Calculations on an O atom (neighbours Ga at 1.87 Å (which has 3 O), In at 2.13 Å (5 O), Ga at 2.15 Å (5 O), In at 2.23 Å (5 O); 3.27 Å from the defect) at an O vacancy holding one H (charge 0; as H on metal; the missing O was bonded to 1 In and 2 Ga; nearest metals Ga at 1.7 Å, In at 1.9 Å, Ga at 2.3 Å, Ga at 3.3 Å and In at 3.4 Å) in amorphous In-Ga oxide (In:Ga = 1:5) with LAK on r2SCAN geometries (remark: not checked against measurements; a learned potential made the glass; this form is never the stable one in HSE06) yield a ¹⁷O isotropic hyperfine coupling constant of -78.0 MHz, a smallest-magnitude principal value of the ¹⁷O hyperfine tensor of -65.0 MHz, a principal ¹⁷O HFCC (middle in magnitude) of -66.0 MHz and a principal ¹⁷O HFCC (largest in magnitude) of -102 MHz.
With HSE06 on r2SCAN geometries, we obtain for an O atom (neighbours Ga at 1.82 Å (which has 5 O), Zn at 1.90 Å (4 O), In at 2.12 Å (6 O); 4.23 Å from the defect) at an O vacancy holding one H (charge 0; as H on metal; the missing O was bonded to 3 Ga and 1 Zn; nearest metals Ga at 1.7 Å, Ga at 1.9 Å, Ga at 2.5 Å, Zn at 2.7 Å and Ga at 3.6 Å) in amorphous In-Ga-Zn oxide (In:Ga:Zn = 1:4:1) (remark: not checked against measurements; a learned potential made the glass; it may ionize in a larger cell; this form is never the stable one in HSE06) a ¹⁷O isotropic hyperfine coupling constant of -84.0 MHz, a smallest-magnitude principal value of the ¹⁷O hyperfine tensor of -74.0 MHz, a principal ¹⁷O HFCC (middle in magnitude) of -74.0 MHz and a principal ¹⁷O HFCC (largest in magnitude) of -104 MHz.
Calculations on an O atom (neighbours Zn at 2.00 Å (which has 4 O), Zn at 2.00 Å (4 O), Zn at 2.06 Å (4 O), Zn at 2.08 Å (3 O), Zn at 2.20 Å (4 O); 4.05 Å from the defect) at an O vacancy holding one H (charge 0; as H on metal; the missing O was bonded to 1 In and 3 Zn; nearest metals Zn at 1.7 Å, Zn at 2.0 Å, Zn at 2.2 Å, In at 2.7 Å and Zn at 3.2 Å) in amorphous In-Zn oxide (In:Zn = 1:5) with LAK on r2SCAN geometries (remark: not checked against measurements; a learned potential made the glass) yield a ¹⁷O isotropic hyperfine coupling constant of -44.9 MHz, a smallest-magnitude principal value of the ¹⁷O hyperfine tensor of -29.8 MHz, a principal ¹⁷O HFCC (middle in magnitude) of -30.4 MHz and a principal ¹⁷O HFCC (largest in magnitude) of -74.6 MHz.
Calculations on an O atom (neighbours Ga at 1.85 Å (which has 4 O), Zn at 1.91 Å (3 O), Zn at 1.99 Å (4 O); 3.46 Å from the defect) at an O vacancy holding one H (charge 0; as H on metal; the missing O was bonded to 4 Zn; nearest metals Zn at 1.9 Å, Zn at 1.9 Å, Zn at 2.2 Å, Zn at 2.7 Å and Zn at 2.9 Å) in amorphous Ga-Zn oxide (Ga:Zn = 1:5) with LAK on r2SCAN geometries (remark: not checked against measurements; a learned potential made the glass; it may ionize in a larger cell; this form is never the stable one in HSE06) yield a ¹⁷O isotropic hyperfine coupling constant of -84.0 MHz, a smallest-magnitude principal value of the ¹⁷O hyperfine tensor of -71.0 MHz, a principal ¹⁷O HFCC (middle in magnitude) of -71.0 MHz and a principal ¹⁷O HFCC (largest in magnitude) of -111 MHz.
Calculations on an O atom (neighbours Ga at 1.84 Å (which has 4 O), Ga at 1.93 Å (5 O), Ga at 1.96 Å (3 O); 3.06 Å from the defect) at an O vacancy with one H 3.7 Å away (charge 0; as H on metal; the missing O was bonded to 3 Ga; the metals nearest to the vacant site are Ga at 1.8 Å, Ga at 1.9 Å, In at 2.7 Å, Ga at 2.9 Å and Ga at 3.8 Å) in amorphous In-Ga mixed oxide with a molar In-to-Ga ratio of 1:2 with HSE06 on r2SCAN geometries (remark: not checked against measurements; a learned potential made the glass; this form is never the stable one in HSE06) yield a ¹⁷O isotropic hyperfine coupling constant of -68.9 MHz, a smallest-magnitude principal value of the ¹⁷O hyperfine tensor of -59.9 MHz, a principal ¹⁷O HFCC (middle in magnitude) of -60.0 MHz and a principal ¹⁷O HFCC (largest in magnitude) of -86.7 MHz.
Calculations on an O atom (neighbours Zn at 1.94 Å (which has 4 O), Zn at 2.00 Å (4 O), In at 2.11 Å (5 O), In at 2.44 Å (4 O); 3.03 Å from the defect) at an O vacancy with one H 3.0 Å away (charge 0; as H on metal; the missing O was bonded to 2 In and 2 Zn; the metals nearest to the vacant site are In at 1.8 Å, Zn at 2.1 Å, Zn at 2.1 Å, Zn at 2.5 Å and Zn at 3.4 Å) in amorphous multicomponent oxide with In, Ga and Zn cations in a mole ratio of 2:1:3 with DFT-r2SCAN (remark: not checked against measurements; a learned potential made the glass; the structure isn't a minimum in HSE06; this form is never the stable one in HSE06) yield a ¹⁷O isotropic hyperfine coupling constant of -39.5 MHz, a smallest-magnitude principal value of the ¹⁷O hyperfine tensor of -28.6 MHz, a principal ¹⁷O HFCC (middle in magnitude) of -28.7 MHz and a principal ¹⁷O HFCC (largest in magnitude) of -61.1 MHz.
With DFT-r2SCAN, we obtain for an O atom (neighbours Zn at 1.90 Å (which has 2 O), Zn at 2.00 Å (4 O), Zn at 2.07 Å (4 O), In at 2.12 Å (5 O); 2.78 Å from the defect) at an O vacancy holding one H (charge 0; as H on metal; the missing O was bonded to 1 In and 3 Zn; nearest metals Zn at 2.0 Å, Zn at 2.3 Å, Zn at 2.3 Å, In at 2.4 Å and Zn at 2.7 Å) in amorphous In-Zn oxide (In:Zn = 1:2) (remark: not checked against measurements; a learned potential made the glass; it may ionize in a larger cell; this form is never the stable one in HSE06) a ¹⁷O isotropic hyperfine coupling constant of -71.0 MHz, a smallest-magnitude principal value of the ¹⁷O hyperfine tensor of -57.0 MHz, a principal ¹⁷O HFCC (middle in magnitude) of -58.0 MHz and a principal ¹⁷O HFCC (largest in magnitude) of -99.0 MHz.
With LAK on r2SCAN geometries, we obtain for an O atom (neighbours Ga at 1.88 Å (which has 5 O), Ga at 1.91 Å (3 O), Ga at 1.99 Å (6 O); 3.51 Å from the defect) at an O vacancy holding one H (charge 0; as H on metal; the missing O was bonded to 3 Ga; nearest metals Ga at 2.0 Å, Ga at 2.0 Å, Ga at 2.1 Å, Ga at 3.2 Å and Ga at 3.4 Å) in amorphous Ga-Zn mixed oxide with a molar Ga-to-Zn ratio of 5:1 (remark: not checked against measurements; a learned potential made the glass; it may ionize in a larger cell; this form is never the stable one in HSE06) a ¹⁷O isotropic hyperfine coupling constant of -104 MHz, a smallest-magnitude principal value of the ¹⁷O hyperfine tensor of -95.0 MHz, a principal ¹⁷O HFCC (middle in magnitude) of -96.0 MHz and a principal ¹⁷O HFCC (largest in magnitude) of -121 MHz.